First-principles data

At the r2SCAN level, the (110) surface of In8Ir(PF6)7F6 (P-1) shows a surface energy of 0.07 J/m2.
According to r2SCAN, the (110) surface of Sc4V23PtGe24 (C2) has a surface energy of 1.82 J/m2.
According to r2SCAN, the (201) surface of RhPSe (P213) has a surface energy of 1.48 J/m2.
According to r2SCAN, the (110) surface of W6Fe6C (Fd-3m) has a surface energy of 3.20 J/m2.
At the r²SCAN+rVV10 level, the (110) facet of copper mercury tin telluride Cu2HgSnTe4 (I-4) shows a surface energy of 0.47 J/m2.
At the r2SCAN level, a (10-11)-oriented intermetallic Fe3In2 surface (R-3m) shows a surface energy of 1.16 J/m2.
According to r2SCAN, a (100)-oriented MgCdSi2P4 surface (I-4) has a surface energy of 1.13 J/m2.
According to r²SCAN+rVV10, the (01-12) facet of magnesium molybdenum oxide Mg3MoO6 (R-3) has a surface energy of 1.28 J/m2.
According to r2SCAN, a (02-21)-oriented Ca3Ga3Ge2TaO14 surface (P321) has a surface energy of 1.18 J/m2.
According to r2SCAN, a (11-20)-oriented magnesium metastannate surface (R32) has a surface energy of 1.68 J/m2.
According to r2SCAN, the (100) surface of Mg16Te8SeS7 (I-4) has a surface energy of 0.49 J/m2.
At the r2SCAN level, a (110)-oriented Al2CTe surface (I-42d) shows a surface energy of 1.15 J/m2.
According to r2SCAN, a (132)-oriented intermetallic CaSc5Pd6 surface (Cmmm) has a surface energy of 1.18 J/m2.
At the r2SCAN level, a (001)-oriented La3B2N3 surface (P2/m) shows a surface energy of 0.87 J/m2.
At the r²SCAN+rVV10 level, the (001) surface of ScVGe (I4/mmm) shows a surface energy of 1.16 J/m2.
According to r²SCAN+rVV10, the (100) surface of BaZn2Sb2 (Pnma) has a surface energy of 0.72 J/m2.
According to r2SCAN, the (210) facet of hafnium zirconium manganese antimonide Hf4ZrMnSb2 (I4/mcm) has a surface energy of 1.48 J/m2.
According to r2SCAN, a (20-23)-oriented Hf4SiN3 surface (P6_3/mmc) has a surface energy of 1.93 J/m2.
According to r2SCAN, the (001) facet of lanthanum nickel antimonide La2Ni9Sb (Cmmm) has a surface energy of 1.45 J/m2.
At the r2SCAN level, the (10-10) facet of strontium hafnium zirconium oxide Sr24Hf5ZrO36 (P-3) shows a surface energy of 1.04 J/m2.
At the r2SCAN level, the (103) surface of Fe2Co (I4/mmm) shows a surface energy of 2.68 J/m2.
At the r2SCAN level, a (011)-oriented NbSi15B8P8 surface (C2) (remark: may be polar) shows a surface energy of 1.67 J/m2.
At the r2SCAN level, a (221)-oriented intermetallic Lu2Ag2Sn surface (P4/mbm) shows a surface energy of 1.13 J/m2.
At the r2SCAN level, a (021)-oriented intermetallic Ni3Pt surface (Pmmm) shows a surface energy of 1.89 J/m2.
At the r2SCAN level, a (111)-oriented Heusler Rh2CuSn surface (Fm-3m) shows a surface energy of 1.97 J/m2.
According to r2SCAN, a (111)-oriented BZBP surface (Pmn2_1) has a surface energy of 0.87 J/m2.
At the r2SCAN level, the (100) facet of calcium hafnium titanium oxide Ca8HfTi7O24 (I4/m) shows a surface energy of 1.34 J/m2.
According to r2SCAN, a (001)-oriented intermetallic Zr4PdCd surface (P4/mmm) has a surface energy of 1.33 J/m2.
According to r2SCAN, the (10-10) facet of magnesium hafnium carbide Mg3Hf5C (P6_3/mcm) has a surface energy of 1.35 J/m2.
At the r²SCAN+rVV10 level, the (011) surface of La3Zn11 (Immm) (remark: perhaps lowered by a distortion) shows a surface energy of 1.27 J/m2.
According to r2SCAN, a (100)-oriented Sb5Se8 surface (F-43m) has a surface energy of 0.11 J/m2.
At the r2SCAN level, the (001) surface of CaGa2O4 (P21) shows a surface energy of 1.15 J/m2.